Computed values

Compound; Space group; Case; Method; Remark; Result
tetragonal Ti2N; #136; Ga_N, rich limits from the elemental reference phases or the onset of spontaneous vacancy formation, neglecting secondary compound phases; optB86b-vdW on r²SCAN geometries; not checked against measurements; "defect formation energy of dissolved Ga, Ti-rich chemical potentials, bulk Ga reference 2.54 eV; defect formation energy of dissolved Ga, N-rich chemical potentials, bulk Ga reference 6.89 eV"
Pt; Fm-3m; interstitial S, most stable site, S taken from H2S with release of H2; r²SCAN+rVV10 on rescaled r²SCAN geometries; "not checked against measurements; run without spin, though r2SCAN would give the crystal moments; the small cell strains the interstitial, raising its energy"; "energy of solution ΔE_sol (ZPE not included) 2.62 eV; E_sol incl. r2SCAN ZPE 2.57 eV"
HfN; Fm-3m; P trapped at a vacancy of Hf, P next to 1 N, including the vacancy's formation, P taken from PH3 with release of H2, removed Hf referred to the pure element; r2SCAN; not checked against measurements; "energy of solution ΔE_sol (ZPE not included) 5.10 eV; ZPE-corrected solution energy 4.92 eV"
orthorhombic Ni2Si; #62; La_Si, rich limits from the elemental reference phases or the onset of spontaneous vacancy formation, neglecting secondary compound phases; PBEsol on r²SCAN geometries; not checked against measurements; "defect formation energy of dissolved La, Ni-rich chemical potentials, bulk La reference 1.76 eV; defect formation energy of dissolved La, Si-rich chemical potentials, bulk La reference 3.64 eV"
Nb interstitial in a-Si3N4; -; q = +2, midgap Fermi level, mean over the most stable site in each supercell; r²SCAN+rVV10 on r²SCAN geometries; "not checked against measurements; a learned potential made the glass; the guest binds to a flaw of the glass in some cells"; "formation energy in the Nb-rich limit (bulk Nb reference) 1.58 eV; solution energy referenced to the isolated Nb atom -5.18 eV"
cubic RuTi; #221; Be_Ru, rich limits from the elemental reference phases or the onset of spontaneous vacancy formation, neglecting secondary compound phases; r2SCAN; not checked against measurements; "defect formation energy of dissolved Be, Ru-rich chemical potentials, bulk Be reference 1.58 eV; defect formation energy of dissolved Be, Ti-rich chemical potentials, bulk Be reference -0.12 eV"
organosilicate glass (SiCOH) with one methyl group to each Si (modelled as Si22C22O33H66); -; one Kr atom, at one cell's lowest site, centred 2.09 Å from the nearest atom of the undisturbed glass, closest contact Kr to H 2.81 Å; r²SCAN on r²SCAN+rVV10 geometries; "not checked against measurements; the glass is a bond-switching model"; solution energy (relative to the free gas, negative if bound) 0.08 eV
cubic HfC; #225; Rh_Hf, rich limits from the elemental reference phases or the onset of spontaneous vacancy formation, neglecting secondary compound phases; RPBE on r²SCAN geometries; not checked against measurements; "defect formation energy of dissolved Rh, Hf-rich chemical potentials, bulk Rh reference 3.47 eV; defect formation energy of dissolved Rh, C-rich chemical potentials, bulk Rh reference 2.35 eV"
ZrSi2; Cmcm; K on Si's site, the lowest of the inequivalent sites, rich limits set by the pure elements or spontaneous vacancies, ignoring other compounds; r2SCAN; not checked against measurements; "defect formation energy of dissolved K, Zr-rich chemical potentials, bulk K reference 3.29 eV; defect formation energy of dissolved K, Si-rich chemical potentials, bulk K reference 4.08 eV"
trigonal Ta2N; #162; Cr_i; RPBE on r²SCAN geometries; "not checked against measurements; it pushes an atom of N off its site"; Cr defect formation energy (reference: elemental bulk Cr) 6.15 eV
B interstitial in a-Ta36Si14N50; -; relaxed from the largest voids, site-averaged; PBEsol on r²SCAN geometries; "not checked against measurements; a learned potential made the glass; the glass settled further at some sites; an estimate, as the glass settled further at some sites"; formation energy in the B-rich limit (bulk B reference) -0.15 eV
tetragonal TiTaN2; #141; Mg_Ti, chemically ordered alloy; optB86b-vdW on r²SCAN geometries; not checked against measurements; defect formation energy of dissolved Mg, chemical potentials fixed by bulk Mg and bulk Ti 0.91 eV